Relaxed structures from a DFT study of an interstitial O2 molecule in amorphous In-Ga oxide (In:Ga = 3:1)

They can include metastable forms and reference structures, such as a clean host or a free molecule. Learned potentials proposed many of the starting structures, and made any amorphous part.

A periodic cell (Ga18In54O110, net moment 2 μB), relaxed in r2SCAN:
182
Lattice="13.2593 0 0 0 13.2593 0 0 0 13.2593" pbc="T T T"
In 4.872 10.465 0.04
O 1.558 7.73 0.127
O 9.745 12.456 0.122
In 4.356 1.33 0.308
O 2.11 2.356 0.286
Ga 5.325 4.591 0.379
O 0.238 0.025 0.539
In 3.461 7.104 0.526
In 8.453 10.649 0.472
O 0.241 4.758 0.793
O 11.443 6.854 0.832
Ga 1.954 4.062 0.929
O 7.187 4.19 0.933
O 5.356 6.341 0.874
In 11.563 11.455 0.855
Ga 1.536 11.955 1.041
O 10.27 9.749 1.096
O 10.131 4.54 1.22
O 8.737 6.782 1.232
O 3.142 13.14 1.216
In 6.83 7.659 1.306
O 4.781 3.125 1.422
O 5.982 0.567 1.507
O 0.143 10.652 1.456
O 11.694 2.069 1.554
O 8.63 1.135 1.932
In 6.907 2.378 2.11
Ga 8.436 5.073 2.108
O 4.62 10.6 2.05
In 12.044 5.197 2.307
In 10.37 8.051 2.296
O 7.803 11.279 2.333
In 12.914 0.654 2.482
O 2.568 4.649 2.564
O 3.223 7.465 2.596
In 10.147 2.482 2.841
In 5.868 12.104 2.786
O 11.235 12.516 2.776
Ga 2.855 0.267 2.985
O 6.22 8.488 3.042
O 1.305 12.469 2.957
O 8.425 3.572 3.239
O 0.228 6.492 3.204
In 8.969 12.743 3.18
Ga 2.022 6.257 3.326
In 4.019 3.359 3.514
In 4.157 9.084 3.52
O 2.49 1.937 3.559
O 10.73 6.38 3.6
In 0.149 10.462 3.556
O 11.602 3.758 3.741
O 7.654 5.965 3.744
O 11.689 9.086 3.677
O 6.037 2.506 3.968
O 4.296 13.01 3.993
O 8.837 8.328 4.235
O 1.984 9.592 4.178
O 9.922 1.07 4.428
O 5.03 4.984 4.353
O 7.029 12.853 4.402
O 12.661 1.13 4.481
Ga 6.993 7.665 4.514
In 6.926 4.228 4.922
In 12.41 7.032 4.912
In 10.176 9.769 4.919
Ga 11.346 12.984 4.879
Ga 12.577 2.943 5.04
O 9.612 11.761 4.99
O 2.391 6.214 5.135
O 4.656 10.39 5.071
O 12.584 11.573 5.137
In 9.325 6.226 5.229
O 1.079 3.321 5.297
O 5.173 7.746 5.279
Ga 4.217 6.189 5.439
In 5.795 1.054 5.479
Ga 2.282 1.973 5.631
In 3.419 11.94 5.609
O 4.102 2.373 5.696
O 2 0.203 5.919
Ga 1.657 9.114 5.93
O 8.788 4.167 5.956
O 13.171 8.61 6.004
In 9.41 2.125 6.109
O 12.909 5.388 6.175
In 7.762 11.964 6.183
O 7.512 6.822 6.283
O 10.818 7.008 6.435
O 11.414 2.932 6.484
O 7.632 0.808 6.693
In 1.566 4.837 6.727
O 1.902 10.879 6.717
O 5.036 12.765 6.749
O 11.38 0.04 6.792
In 5.13 9.359 6.824
O 7.195 10.029 6.776
In 0.379 12.507 6.797
O 6.393 3.339 6.859
O 10.306 9.842 6.945
O 3.004 8.484 7.038
O 3.977 5.382 7.092
O 2.336 2.901 7.529
In 4.45 3.392 7.601
In 11.44 5.007 7.563
In 11.796 8.546 7.781
Ga 7.079 6.961 8.075
In 10.878 11.646 8.055
O 9.503 2.017 8.182
In 7.918 3.782 8.237
O 8.744 11.936 8.193
In 11.723 1.665 8.261
O 5.46 7.885 8.347
O 12.926 11.271 8.332
In 8.561 9.748 8.411
O 0.345 0.724 8.496
O 9.563 4.994 8.481
In 3.413 6.931 8.459
O 4.363 10.548 8.501
Ga 4.628 12.404 8.485
O 1.632 5.82 8.566
O 0.425 8.706 8.637
In 2.092 9.998 8.658
In 8.047 0.668 8.883
O 12.304 3.595 8.926
O 6.783 5.405 9.036
O 11.693 6.682 9.093
O 8.451 7.737 9.124
O 3.027 12.96 9.135
In 2.146 1.627 9.242
O 10.637 9.748 9.38
O 4.258 2.595 9.538
O 5.98 13.25 9.503
O 11.201 13.037 9.723
O 7.205 2.51 9.843
In 0.421 7.042 9.769
O 2.901 8.462 9.992
O 6.999 9.95 9.968
O 4.097 5.808 10.091
In 9.837 6.216 10.084
In 13.184 12.289 10.175
In 4.945 9.041 10.296
O 10.393 2.109 10.519
O 9.965 3.241 10.451
O 1.544 10.842 10.505
Ga 5.504 1.653 10.572
Ga 5.854 5.788 10.595
O 1.614 3.009 10.703
In 12.957 3.953 10.805
In 6.721 11.775 10.9
O 8.318 13.171 10.892
In 2.841 4.567 11.022
O 6.202 7.486 11.118
O 1.244 0.309 11.204
O 4.741 11.015 11.249
In 2.975 12.305 11.235
O 0.913 5.636 11.259
In 7.978 8.531 11.315
In 10.114 12.226 11.311
In 11.198 9.301 11.359
O 13.019 8.267 11.507
O 4.13 0.742 11.614
O 8.696 5.346 11.735
O 9.912 7.604 11.728
O 9.205 10.286 11.682
O 5.76 4.426 11.82
In 7.69 3.492 11.93
O 11.958 11.258 11.895
O 12.553 2.303 12.026
O 11.417 5.019 11.984
In 1.852 9.247 11.969
O 6.365 1.801 12.315
O 3.998 8.719 12.537
Ga 0.805 1.425 12.613
O 9.121 2.247 12.745
In 13.17 6.577 12.922
Ga 10.009 6.032 13.022
O 2.515 11.048 13.006
O 6.793 11.892 12.971
In 10.984 3.055 13.127
O 3.25 4.984 13.082
In 7.931 0.513 13.188
O 7.003 9.169 13.193

A periodic cell (Ga18In54O110, net moment 2 μB), relaxed in HSE06:
182
Lattice="13.2593 0 0 0 13.2593 0 0 0 13.2593" pbc="T T T"
In 4.861 10.451 0.04
O 1.553 7.727 0.091
O 9.747 12.443 0.107
In 4.361 1.336 0.309
O 2.105 2.383 0.268
Ga 5.343 4.606 0.383
O 0.245 0.043 0.536
In 3.446 7.113 0.544
In 8.439 10.657 0.474
O 0.253 4.795 0.82
O 11.437 6.866 0.829
Ga 1.956 4.077 0.931
O 7.185 4.187 0.947
O 5.348 6.355 0.872
In 11.532 11.408 0.856
Ga 1.527 11.976 1.04
O 10.226 9.75 1.141
O 10.137 4.558 1.224
O 8.726 6.78 1.236
O 3.139 13.169 1.22
In 6.83 7.659 1.305
O 4.779 3.138 1.405
O 5.97 0.59 1.512
O 0.124 10.683 1.474
O 11.663 2.058 1.558
O 8.625 1.129 1.928
O 4.653 10.594 2.045
In 6.916 2.376 2.112
Ga 8.444 5.069 2.105
In 12.043 5.211 2.312
In 10.373 8.043 2.302
O 7.793 11.31 2.32
In 12.868 0.622 2.459
O 2.585 4.655 2.563
O 3.201 7.479 2.605
In 5.869 12.127 2.764
O 11.208 12.503 2.762
In 10.149 2.477 2.861
O 1.3 12.497 2.942
Ga 2.85 0.28 2.989
O 6.209 8.454 3.044
O 8.432 3.563 3.225
O 0.23 6.474 3.239
In 8.969 12.744 3.175
Ga 2.025 6.247 3.344
In 4.047 3.374 3.497
In 4.162 9.084 3.514
O 2.549 1.951 3.59
O 10.738 6.391 3.608
In 0.136 10.458 3.557
O 11.617 3.757 3.725
O 11.671 9.101 3.68
O 7.663 5.95 3.755
O 6.045 2.503 3.968
O 4.286 12.983 3.985
O 8.828 8.323 4.244
O 1.954 9.592 4.179
O 9.907 1.068 4.443
O 12.631 1.127 4.443
O 5.041 4.967 4.38
O 7.02 12.837 4.404
Ga 6.989 7.644 4.516
In 6.938 4.214 4.927
In 12.412 7.008 4.934
In 10.16 9.76 4.918
Ga 11.344 12.98 4.883
Ga 12.578 2.927 5.024
O 9.611 11.753 4.977
O 2.407 6.173 5.145
O 4.6 10.363 5.084
O 12.603 11.59 5.123
In 9.322 6.228 5.227
O 1.071 3.299 5.322
O 5.175 7.737 5.288
In 5.785 1.023 5.46
Ga 4.228 6.177 5.461
Ga 2.309 1.977 5.637
In 3.41 11.942 5.614
O 4.136 2.344 5.734
O 1.996 0.206 5.912
O 8.806 4.165 5.928
Ga 1.648 9.125 5.932
O 13.171 8.585 6.013
In 9.403 2.138 6.113
O 12.908 5.386 6.212
In 7.784 11.976 6.178
O 7.519 6.828 6.285
O 10.815 6.99 6.43
O 11.417 2.921 6.471
O 7.614 0.812 6.691
In 1.561 4.828 6.739
O 1.903 10.88 6.73
O 5.009 12.761 6.748
O 11.409 0.019 6.795
In 5.122 9.363 6.822
O 7.183 10.064 6.789
In 0.386 12.51 6.796
O 6.413 3.403 6.876
O 10.319 9.842 6.937
O 2.985 8.486 7.05
O 3.989 5.388 7.116
O 2.354 2.919 7.526
In 4.468 3.394 7.599
In 11.431 4.991 7.573
In 11.783 8.53 7.765
Ga 7.071 6.971 8.069
In 10.902 11.635 8.064
In 11.744 1.664 8.225
O 9.521 1.988 8.169
O 8.774 11.943 8.166
In 7.908 3.79 8.261
O 5.455 7.895 8.333
O 12.95 11.29 8.34
In 8.558 9.77 8.403
O 0.356 0.741 8.489
O 9.559 4.976 8.483
In 3.404 6.937 8.464
O 4.368 10.551 8.503
Ga 4.627 12.407 8.486
O 1.62 5.851 8.557
O 0.393 8.71 8.652
In 2.069 9.984 8.662
In 8.059 0.659 8.874
O 12.287 3.586 8.932
O 6.805 5.434 9.063
O 11.66 6.681 9.086
O 8.439 7.762 9.107
In 2.164 1.641 9.228
O 3.04 12.975 9.155
O 10.627 9.75 9.367
O 4.29 2.542 9.494
O 5.993 13.234 9.502
O 11.22 12.99 9.742
O 7.228 2.501 9.836
In 0.379 7.035 9.756
O 2.922 8.478 9.99
O 7.015 9.978 9.972
O 4.087 5.79 10.082
In 9.788 6.235 10.054
In 13.197 12.291 10.181
In 4.956 9.078 10.251
O 10 3.169 10.447
O 10.409 2.053 10.513
O 1.556 10.841 10.509
Ga 5.516 1.635 10.563
Ga 5.838 5.813 10.597
O 1.626 3.039 10.663
In 12.947 3.936 10.803
In 6.719 11.789 10.912
O 8.338 13.148 10.868
In 2.789 4.623 11.04
O 6.189 7.522 11.091
O 1.244 0.309 11.21
O 0.872 5.635 11.242
In 2.978 12.314 11.239
In 7.967 8.552 11.317
In 11.195 9.28 11.327
O 4.747 11.011 11.266
In 10.118 12.188 11.309
O 12.999 8.246 11.495
O 4.154 0.728 11.63
O 8.725 5.321 11.719
O 9.892 7.596 11.704
O 9.214 10.264 11.698
O 5.788 4.461 11.832
In 7.691 3.495 11.93
O 11.944 11.216 11.911
O 12.564 2.322 12.047
O 11.436 4.997 12.021
In 1.871 9.252 11.966
O 6.387 1.801 12.297
Ga 0.808 1.43 12.616
O 3.978 8.722 12.569
O 9.128 2.266 12.741
In 13.16 6.578 12.918
Ga 10.02 6.022 13.008
O 2.505 11.065 13.007
O 6.814 11.915 12.966
In 10.986 3.064 13.142
O 3.231 5.013 13.079
In 7.963 0.524 13.171
O 7.004 9.169 13.202

A periodic cell (Ga18In54O110, charge -1, net moment 1 μB), relaxed in r2SCAN:
182
Lattice="13.2593 0 0 0 13.2593 0 0 0 13.2593" pbc="T T T"
In 4.81 10.498 0.036
O 1.557 7.738 0.114
O 9.676 12.434 0.168
In 4.335 1.358 0.3
O 2.198 2.374 0.289
Ga 5.362 4.588 0.361
In 3.461 7.101 0.508
In 8.417 10.609 0.463
O 0.294 0.08 0.566
O 0.286 4.807 0.754
Ga 1.98 4.091 0.901
O 7.21 4.183 0.922
O 5.355 6.333 0.878
O 11.459 6.86 0.857
In 11.515 11.416 0.884
O 10.191 4.481 1.073
O 10.232 9.723 1.111
Ga 1.531 11.968 1.051
O 8.757 6.75 1.229
O 3.167 13.13 1.226
In 6.844 7.63 1.312
O 4.814 3.136 1.436
O 5.991 0.563 1.495
O 0.127 10.681 1.481
O 11.597 1.92 1.554
O 8.611 1.124 1.98
In 6.923 2.396 2.111
Ga 8.481 5.052 2.059
O 4.604 10.596 2.057
In 12.065 5.177 2.246
In 10.361 8.024 2.301
O 7.775 11.284 2.319
In 12.895 0.61 2.51
O 2.583 4.654 2.551
O 3.219 7.469 2.584
In 5.852 12.096 2.804
O 11.223 12.462 2.801
In 10.155 2.448 2.893
Ga 2.858 0.277 2.984
O 6.224 8.485 3.035
O 1.317 12.468 2.98
O 8.477 3.6 3.218
O 0.229 6.484 3.183
In 8.964 12.718 3.187
Ga 2.021 6.255 3.315
In 4.034 3.368 3.506
In 4.156 9.078 3.52
O 2.507 1.946 3.563
O 10.72 6.328 3.567
In 0.135 10.472 3.584
O 11.662 3.719 3.679
O 7.647 5.959 3.735
O 11.681 9.077 3.678
O 6.072 2.513 3.976
O 4.295 13.021 3.998
O 8.838 8.315 4.208
O 1.979 9.6 4.179
O 5.039 4.987 4.35
O 7.02 12.841 4.419
O 9.899 1.048 4.466
O 12.632 1.126 4.5
Ga 6.988 7.647 4.505
In 6.932 4.239 4.937
In 12.401 7.029 4.876
In 10.16 9.749 4.922
Ga 11.32 12.988 4.936
O 9.597 11.743 5
Ga 12.568 2.953 5.063
O 2.39 6.195 5.125
O 4.659 10.399 5.062
In 9.324 6.207 5.206
O 12.574 11.591 5.171
O 1.079 3.304 5.299
O 5.167 7.748 5.266
Ga 4.214 6.187 5.434
In 5.811 1.066 5.493
Ga 2.302 1.98 5.637
In 3.408 11.942 5.605
O 4.119 2.387 5.695
O 1.997 0.217 5.935
Ga 1.652 9.123 5.935
O 8.798 4.157 5.951
O 13.171 8.605 5.978
O 12.88 5.351 6.094
In 9.414 2.102 6.157
In 7.758 11.959 6.202
O 7.512 6.815 6.275
O 10.814 7.029 6.383
O 11.392 2.935 6.5
O 7.637 0.797 6.718
In 1.532 4.827 6.72
O 1.888 10.894 6.707
O 5.017 12.783 6.745
O 11.324 0.079 6.836
In 5.131 9.364 6.819
O 7.197 10.018 6.774
In 0.363 12.554 6.826
O 6.412 3.331 6.875
O 10.3 9.848 6.942
O 3.019 8.495 7.016
O 4.01 5.389 7.087
O 2.351 2.908 7.525
In 11.448 5.039 7.541
In 4.464 3.407 7.612
In 11.809 8.57 7.763
Ga 7.099 6.966 8.077
In 10.863 11.648 8.059
O 9.449 2.076 8.235
O 8.717 11.929 8.21
In 7.951 3.798 8.259
O 5.465 7.89 8.338
O 12.924 11.282 8.328
In 11.674 1.762 8.389
In 3.425 6.939 8.438
In 8.562 9.738 8.422
O 0.285 0.752 8.521
O 9.596 5.013 8.503
O 1.632 5.869 8.499
O 4.342 10.571 8.479
Ga 4.591 12.428 8.478
O 0.456 8.723 8.596
In 2.1 10.022 8.651
O 12.493 3.7 8.835
In 8.036 0.676 8.923
O 6.771 5.401 9.011
O 11.728 6.739 9.01
O 8.46 7.735 9.125
O 2.982 12.983 9.116
In 2.092 1.653 9.239
O 10.643 9.741 9.37
O 5.938 0.007 9.504
O 4.229 2.627 9.555
In 0.434 7.063 9.743
O 11.159 12.928 9.751
O 7.181 2.519 9.854
O 2.898 8.468 9.979
O 6.964 9.929 9.962
O 4.089 5.787 10.063
In 9.989 6.153 10.152
In 13.142 12.273 10.197
In 4.933 9.025 10.308
O 10.723 1.981 10.478
O 1.523 10.851 10.502
Ga 5.453 1.652 10.58
Ga 5.844 5.773 10.57
O 1.569 3.001 10.727
O 10.511 3.242 10.841
In 12.885 4.015 10.813
In 6.675 11.752 10.879
O 8.243 13.145 10.909
In 2.828 4.548 10.999
O 6.181 7.465 11.109
O 1.189 0.314 11.217
O 0.972 5.663 11.211
O 4.69 11.015 11.223
In 2.932 12.316 11.221
In 7.969 8.5 11.29
In 11.167 9.317 11.358
In 10.063 12.258 11.361
O 13.034 8.334 11.47
O 4.065 0.742 11.61
O 8.761 5.283 11.733
O 9.87 7.637 11.741
O 9.167 10.303 11.665
In 7.715 3.445 11.848
O 5.803 4.43 11.809
O 11.529 5.473 11.766
In 1.835 9.252 11.956
O 11.92 11.26 11.955
O 12.655 2.487 12.218
O 6.273 1.806 12.312
O 3.993 8.728 12.529
Ga 0.86 1.474 12.625
O 8.961 2.092 12.746
In 13.156 6.613 12.857
Ga 10.063 6.021 12.999
O 2.498 11.053 13.009
O 6.704 11.826 12.966
In 10.832 2.771 13.093
O 3.282 4.988 13.054
O 7.017 9.114 13.183
In 7.778 0.441 13.252

A periodic cell (Ga18In54O110, charge -1, net moment 1 μB), relaxed in HSE06:
182
Lattice="13.2593 0 0 0 13.2593 0 0 0 13.2593" pbc="T T T"
In 4.747 10.533 0.037
O 1.559 7.738 0.077
O 9.653 12.412 0.155
In 4.343 1.369 0.296
O 2.206 2.405 0.265
Ga 5.385 4.601 0.368
In 3.457 7.12 0.517
In 8.398 10.6 0.46
O 0.312 0.114 0.569
O 0.301 4.847 0.771
Ga 1.986 4.111 0.899
O 7.21 4.176 0.947
O 5.351 6.346 0.876
O 11.458 6.862 0.854
In 11.477 11.364 0.887
O 10.207 4.484 1.064
Ga 1.522 11.996 1.053
O 8.756 6.736 1.246
O 10.189 9.714 1.155
O 3.179 13.153 1.23
In 6.851 7.624 1.312
O 4.817 3.147 1.422
O 5.997 0.582 1.486
O 0.108 10.72 1.5
O 11.56 1.892 1.552
O 8.608 1.116 1.987
In 6.939 2.394 2.122
Ga 8.496 5.04 2.06
O 4.634 10.592 2.056
In 12.072 5.188 2.248
In 10.366 8.012 2.309
O 7.766 11.31 2.301
In 12.851 0.572 2.491
O 2.599 4.662 2.547
O 3.202 7.485 2.586
In 5.857 12.116 2.78
O 11.195 12.444 2.778
In 10.163 2.434 2.915
Ga 2.861 0.291 2.987
O 6.221 8.451 3.037
O 1.318 12.499 2.965
O 8.497 3.59 3.211
O 0.234 6.47 3.212
In 8.969 12.712 3.18
Ga 2.027 6.251 3.326
In 4.062 3.387 3.487
In 4.169 9.074 3.515
O 2.572 1.961 3.592
O 10.731 6.332 3.573
In 0.123 10.469 3.584
O 11.682 3.711 3.655
O 11.669 9.087 3.684
O 7.656 5.94 3.756
O 6.082 2.511 3.98
O 4.29 12.994 3.99
O 8.835 8.309 4.218
O 1.945 9.597 4.181
O 5.049 4.97 4.377
O 7.012 12.822 4.419
O 9.885 1.042 4.484
O 12.598 1.124 4.463
Ga 6.987 7.627 4.511
In 12.404 7.01 4.892
In 10.149 9.741 4.921
Ga 12.569 2.939 5.048
In 6.941 4.228 4.952
O 9.597 11.734 4.988
Ga 11.315 12.988 4.951
O 2.408 6.158 5.128
O 4.602 10.371 5.077
In 9.321 6.211 5.205
O 12.59 11.61 5.156
O 1.073 3.279 5.318
O 5.169 7.74 5.271
In 5.8 1.03 5.473
Ga 4.225 6.178 5.452
Ga 2.331 1.984 5.645
In 3.395 11.943 5.607
O 4.155 2.357 5.738
O 1.992 0.221 5.927
O 8.815 4.16 5.931
Ga 1.642 9.133 5.938
O 13.17 8.575 5.994
O 12.88 5.343 6.112
In 9.4 2.12 6.156
In 7.779 11.969 6.197
O 7.521 6.828 6.282
O 10.814 7.005 6.38
O 11.392 2.924 6.486
O 7.616 0.798 6.715
In 1.527 4.822 6.721
O 1.886 10.896 6.717
O 4.988 12.775 6.743
O 11.351 0.059 6.846
In 5.12 9.368 6.821
O 7.179 10.054 6.788
In 0.367 12.562 6.828
O 6.436 3.392 6.897
O 10.312 9.847 6.934
O 3 8.497 7.027
O 4.028 5.396 7.106
O 2.367 2.934 7.518
In 11.442 5.034 7.542
In 4.484 3.412 7.61
In 11.796 8.554 7.753
Ga 7.095 6.979 8.08
In 10.884 11.635 8.071
O 9.45 2.06 8.219
O 8.744 11.934 8.186
In 7.952 3.805 8.285
O 5.458 7.899 8.328
O 12.945 11.311 8.338
In 11.684 1.77 8.361
In 3.423 6.941 8.441
In 8.553 9.758 8.415
O 0.289 0.778 8.512
O 9.603 5 8.516
O 1.623 5.901 8.476
O 4.333 10.574 8.483
Ga 4.583 12.431 8.477
O 0.427 8.739 8.614
In 2.085 10.011 8.653
O 12.47 3.703 8.84
In 8.043 0.668 8.916
O 6.794 5.424 9.036
O 11.715 6.737 9.002
O 8.448 7.768 9.113
O 2.986 13.006 9.126
In 2.101 1.675 9.216
O 10.64 9.74 9.355
O 4.254 2.582 9.515
O 5.941 13.253 9.501
In 0.411 7.064 9.726
O 11.169 12.879 9.778
O 7.202 2.512 9.852
O 2.911 8.479 9.981
O 6.966 9.953 9.97
O 4.081 5.76 10.051
In 9.996 6.134 10.162
In 13.147 12.279 10.204
In 4.937 9.055 10.284
O 10.756 1.951 10.464
O 1.529 10.854 10.504
Ga 5.454 1.632 10.569
Ga 5.831 5.789 10.572
O 1.58 3.025 10.694
O 10.541 3.181 10.838
In 12.88 4.01 10.808
In 6.659 11.761 10.89
O 8.248 13.119 10.886
In 2.79 4.592 11.02
O 6.163 7.491 11.082
O 1.176 0.319 11.223
O 0.944 5.67 11.19
O 4.676 11.023 11.228
In 2.922 12.335 11.21
In 7.964 8.503 11.278
In 11.163 9.299 11.327
In 10.053 12.219 11.362
O 13.024 8.327 11.46
O 4.077 0.731 11.623
O 8.785 5.248 11.736
O 9.86 7.623 11.718
O 9.178 10.277 11.671
In 7.713 3.432 11.839
O 5.831 4.457 11.823
O 11.531 5.473 11.756
In 1.843 9.257 11.946
O 11.899 11.222 11.981
O 6.28 1.801 12.294
O 12.669 2.538 12.255
Ga 0.861 1.492 12.627
O 3.981 8.749 12.556
O 8.958 2.09 12.745
In 13.15 6.62 12.847
Ga 10.07 6.01 12.997
O 2.484 11.074 13.011
O 6.694 11.825 12.965
In 10.826 2.765 13.103
O 3.269 5.021 13.05
O 7.062 9.078 13.18
In 7.785 0.437 13.253

A periodic cell (Ga18In54O110, charge -2), relaxed in r2SCAN:
182
Lattice="13.2593 0 0 0 13.2593 0 0 0 13.2593" pbc="T T T"
In 4.834 10.502 0.036
O 1.577 7.777 0.073
O 9.698 12.426 0.235
In 4.354 1.354 0.318
O 2.315 2.365 0.303
Ga 5.377 4.589 0.363
In 3.467 7.109 0.496
In 8.45 10.621 0.451
O 0.362 0.089 0.607
O 11.464 6.808 0.831
Ga 2.023 4.078 0.91
O 7.243 4.166 0.905
O 0.464 5.041 0.911
O 5.372 6.336 0.873
In 11.539 11.389 0.886
O 10.22 4.412 1.113
O 10.258 9.694 1.088
Ga 1.576 11.956 1.064
O 8.774 6.724 1.223
In 6.87 7.622 1.308
O 3.211 13.101 1.251
O 6.002 0.557 1.512
O 4.858 3.142 1.457
O 0.156 10.676 1.483
O 11.584 1.791 1.635
O 8.626 1.152 1.934
Ga 8.518 5.026 2.049
In 6.922 2.392 2.119
O 4.633 10.581 2.061
In 12.101 5.165 2.252
In 10.382 7.988 2.269
O 7.807 11.276 2.33
In 12.942 0.555 2.559
O 2.636 4.62 2.579
O 3.217 7.447 2.575
In 5.878 12.089 2.809
O 11.259 12.4 2.833
In 10.167 2.489 2.894
Ga 2.896 0.251 3.005
O 6.225 8.458 3.033
O 1.365 12.425 3.008
O 8.469 3.593 3.237
O 0.239 6.486 3.24
In 8.995 12.739 3.156
Ga 2.028 6.219 3.313
In 4.062 3.348 3.534
In 4.157 9.059 3.517
O 2.531 1.917 3.587
O 10.731 6.306 3.56
In 0.146 10.435 3.588
O 11.713 3.7 3.693
O 7.66 5.94 3.738
O 11.68 9.056 3.655
O 6.09 2.495 3.994
O 4.325 13.001 4.026
O 8.834 8.287 4.209
O 1.981 9.548 4.176
O 9.925 1.048 4.448
O 5.072 4.962 4.39
O 7.045 12.85 4.422
O 12.677 1.082 4.541
Ga 6.988 7.621 4.504
In 12.401 6.998 4.905
In 10.151 9.743 4.873
Ga 11.332 12.949 4.925
In 6.971 4.215 4.955
O 9.599 11.733 4.981
Ga 12.588 2.905 5.087
O 2.413 6.156 5.128
O 4.652 10.379 5.066
In 9.326 6.185 5.194
O 12.598 11.555 5.179
O 1.094 3.289 5.312
O 5.174 7.732 5.266
In 5.855 1.069 5.528
Ga 4.23 6.167 5.453
In 3.437 11.939 5.641
Ga 2.32 1.968 5.653
O 4.139 2.368 5.715
Ga 1.656 9.103 5.94
O 2.025 0.208 5.983
O 8.837 4.11 5.977
O 13.165 8.599 5.975
O 12.898 5.348 6.147
In 9.493 2.041 6.209
In 7.764 11.935 6.191
O 7.503 6.761 6.275
O 10.804 6.978 6.389
O 11.435 2.895 6.539
O 7.701 0.79 6.732
In 1.551 4.816 6.735
O 7.199 9.978 6.745
O 1.897 10.877 6.7
O 11.332 0.044 6.808
In 5.128 9.343 6.822
In 0.36 12.557 6.834
O 5.073 12.765 6.766
O 6.428 3.288 6.88
O 10.305 9.805 6.896
O 3.023 8.468 7.008
O 4.023 5.384 7.114
O 2.367 2.903 7.536
In 11.431 4.987 7.55
In 4.482 3.4 7.624
In 11.805 8.528 7.752
In 10.886 11.579 8.001
Ga 7.09 6.934 8.076
O 8.704 11.88 8.176
O 9.506 2.046 8.319
In 7.955 3.759 8.273
O 5.465 7.871 8.343
In 8.564 9.706 8.4
O 12.977 11.287 8.366
In 11.661 1.705 8.548
O 1.648 5.841 8.531
In 3.415 6.947 8.456
O 4.346 10.554 8.473
Ga 4.643 12.398 8.503
O 0.311 0.741 8.557
O 9.603 4.945 8.567
O 0.46 8.681 8.586
In 2.039 10.053 8.665
In 8.089 0.626 8.937
O 12.41 3.7 8.9
O 6.752 5.367 9.007
O 11.716 6.719 8.988
O 8.463 7.704 9.102
O 3.029 12.967 9.124
In 2.139 1.635 9.248
O 10.647 9.684 9.323
O 4.27 2.573 9.542
O 5.996 13.224 9.521
O 11.085 12.898 9.581
In 0.4 7.023 9.745
O 7.199 2.485 9.862
O 6.977 9.903 9.945
O 2.896 8.502 9.978
O 4.084 5.806 10.094
In 9.994 6.173 10.15
In 13.113 12.384 10.225
In 4.942 9.024 10.314
O 1.51 10.89 10.521
Ga 5.505 1.623 10.584
Ga 5.847 5.768 10.576
O 1.589 2.997 10.7
O 11.417 2.03 10.755
In 12.868 3.893 10.878
In 6.763 11.712 10.899
O 8.286 13.149 10.937
In 2.789 4.58 11.008
O 6.211 7.459 11.103
O 0.933 5.641 11.221
O 4.736 11.018 11.221
In 2.962 12.32 11.227
O 1.252 0.358 11.25
In 7.996 8.511 11.297
In 11.143 9.358 11.336
In 10.193 12.475 11.42
O 13.003 8.325 11.454
O 4.143 0.715 11.627
O 9.175 10.356 11.643
O 11.661 0.887 11.708
O 8.781 5.25 11.723
O 11.49 5.38 11.725
O 9.884 7.633 11.732
O 5.816 4.422 11.811
In 7.73 3.445 11.87
In 1.841 9.27 11.925
O 11.939 11.269 11.943
O 6.328 1.81 12.338
O 4.03 8.729 12.52
O 9.078 2.098 12.611
Ga 0.884 1.499 12.673
O 13 2.94 12.741
In 13.171 6.624 12.846
Ga 10.097 5.908 12.994
O 2.536 11.049 13.011
O 6.733 11.839 12.981
In 11 2.505 13.064
O 3.309 4.996 13.055
In 7.826 0.467 13.233
O 7.045 9.117 13.189
